- β-Ga2O3 in #12, substitutional Mn impurity at the Ga site (Mn_Ga), in its lowest form at each charge: HSE06 (remark: the supercell may bias an open shell's anisotropy; not checked against measurements) strain derivative of the formation energy in charge state 0 under tensile biaxial strain in the (001) plane -19 meV/%, ∂E_form/∂ε for [100] uniaxial loading with free lateral relaxation, tensile strain positive, charge 0 18 meV/%
- m-ZrO2, substitutional N impurity at the O site (N_O), in its lowest form at each charge: r2SCAN (remark: the supercell may bias an open shell's anisotropy; not checked against measurements) dΔE_f/dε for (001) in-plane biaxial strain (positive in tension), q = +4, ε_F = 0 at the VBM 11 meV/%, strain coefficient of the formation energy for uniaxial stress along [100], tension positive, charge state q = +4, E_F = VBM 8 meV/%
- alpha-quartz SiO2 in P3221, vacancy of O next to a vacancy of O, in its lowest form at each charge: HSE06 (remark: the supercell may bias an open shell's anisotropy; not checked against measurements) dΔE_f/dε for (001) in-plane biaxial strain (positive in tension), q = -1, ε_F = 0 at the VBM 67 meV/%, rate of change of the formation energy with uniaxial-stress tensile strain along [100], q = -1, Fermi energy at the valence band edge, lowest value over orientations 26 meV/%, maximum strain derivative of the defect formation energy over orientations, uniaxial tension along [100], charge state -1, Fermi level at the VBM 35 meV/%
- ferroelectric orthorhombic HfO2, substitutional Si impurity at the Hf site (Si_Hf), in its lowest form at each charge: HSE06 (remark: the supercell may bias an open shell's anisotropy; not checked against measurements) dΔE_f/dε for (001) in-plane biaxial strain (positive in tension), q = -1, ε_F = 0 at the VBM -69 meV/%, strain coefficient of the formation energy for uniaxial stress along [100], tension positive, charge state q = -1, E_F = VBM -1 meV/%